Computed values

- CsCaIrH6 (F-43m): DFT (LDA) (remark: doubtful: it includes the strain energy of another functional's geometry) E_form -0.51 eV per atom
- RuRh2Pt (I-4m2), +0.5% uniaxial strain along [001]: WC N(E) within ~0.2 eV of EF 1.197 states/eV per atom, average vF 4.442 10⁵ m/s, E(ε) − E(0) 0.315 meV/atom, σ (uniaxial, tension positive) 1.682 GPa
- V3SnO8 (Immm): DFT-HSE06 max. Γ phonon freq. (computed cell) 833.0 1/cm, largest single-site spin moment (m_max) 0.899 μB
- MgCdZnS3 (Imm2): DFT-HSE06 calculated minimum direct energy gap 3.087 eV
- PdNiIn2 (Fm-3m): HSE12s softest optical mode frequency at q = 0 (negative if unstable) 102.2 1/cm
- Na3TeF (Pm-3m), ε_biax = -2.4% in the (001) plane: mBEEF E(ε) − E(0) 5.481 meV/atom, mean in-plane stress σ∥ (positive = tensile) -1.614 GPa
- MoFe2InN (P4/mmm): DFT-PBEsol softest optical mode frequency at q = 0 (negative if unstable) 115.4 1/cm
- Zn4CuGaAs (P4/mmm): SevenNet-0 (machine-learned potential) E_form 0.04 eV per atom
- Cs2FCl (R-3m): DFT-r2SCAN calculated Eg 5.63 eV
- KAgTe (P-6m2): DFT-r2SCAN reciprocal of the direction-averaged inverse hole effective mass 0.254 m_0
- Al3PAs2 (I-4m2), at 1 GPa: PET-OMat-S (machine-learned potential) mean κ_lat (T = 300 K) 46.33 W/(m K), lattice contribution to the thermal conductivity normal to the c axis at 300 K 50.63 W/(m K), κL along the c axis at 300 K 37.72 W/(m K), average lattice thermal conductivity of the isotopically pure crystal at 300 K 46.33 W/(m K)
- In5N2AsSb2 (R3m): v2-sregTM N(E) within ~0.2 eV of EF 0.183 states/eV per atom
- Hg2Zn3S2Te3 (Imm2): DFT-r2SCAN volume per atom 27.2 Å3/atom
- ZrWS2Te2 (P3m1), with the lattice vectors of TiWS2Te2: HSE12 calculated Eg 0.00 eV
- MgCu2SiTe3Se (Cm): DFT-r2SCAN D_calc 5.074 g/cm^3, mean nearest-neighbour distance 2.471 Å, lattice constant a 8.513 Å, cell parameter along the b axis 8.529 Å, c 7.134 Å, conventional-cell β 125.9 °
- Ge4SSe2Te (P4mm): DFT-r2SCAN softest optical mode frequency at q = 0 (negative if unstable) -132.2 1/cm
- TiCuB (P-3m1): DFT-r2SCAN E_form -0.46 eV per atom
- 3R-tungsten disulfide, external pressure of 0.5 GPa: HSEsol calculated Eg 1.49 eV [experimental value: WS2 (3R, R3m) at ambient pressure: optical gap = 2.07 eV]
- HfSnS2Se2 (P-3m1): DFT (LDA) E_form -0.93 eV per atom
- MgCaTe2 (P4/mmm): BLYP E_form -1.35 eV per atom
- Cs2Na3LiF6 (C2): SevenNet-l3i5 (machine-learned potential) E_form -2.73 eV per atom
- LaRhNiP2 (I-4m2): DFT-PBEsol B0 144 GPa
- ordered AlAs0.8Sb0.2 (Imm2): DFT (LDA) E_form -0.38 eV per atom
- K2CdThTe3S (Pm): PET-MAD-S 1.6+D3(BJ) (machine-learned potential) B0 23 GPa
- Ti3Mo2Si2C7 (R3m): AM05 (remark: doubtful: it includes the strain energy of another functional's geometry) E_form 0.11 eV per atom
- InGaAlAs3 (Cc): DFT-PBEsol softest optical mode frequency at q = 0 (negative if unstable) 49.98 1/cm
- Rb2Na2MgZn3As4 (Fmm2): DFT-HSE06 avg. distance from Zn to its 4 NNs 2.622 Å
- Ni6InSn5 (R32): DFT-PBEsol (remark: doubtful) mixing energy relative to NiSn and NiIn in the P63/mmc structure -6.734 meV/atom
- HgGaAlTeS2Se (P1): r2SCAN+D3(BJ) mean high-frequency relative permittivity 6.881, n∞ (orientational average) 2.623
- NaGaAs (C2/m), ε_biax = -1% in the (001) plane: DFT-HSE06 calculated Eg 0.76 eV
- CaCo2Si2 (I4/mmm), ε_[110] = +3%, uniaxial: DFT-HSE06 volume per atom 14.9 Å3/atom
- YZr2Rh2Pt (I4/mmm): DFT-r2SCAN E_form -0.95 eV per atom